First-principles data

Calculations on the CaTl3 (111) surface in Pm-3m (16.5 Å thick layer) with DFT (PBEsol) yield a theoretical energy gap of 0.00 eV. As measured, bulk CaTl3 (Pm-3m) has a band gap of 0 eV (a metal, no gap).
Calculations on a 2D form of Mn2Ga2Se5 in P-3m1 (1L) with hybrid DFT (HSE06) (remark: not the ground state) yield a net magnetic moment μ of 1.11 μB/atom.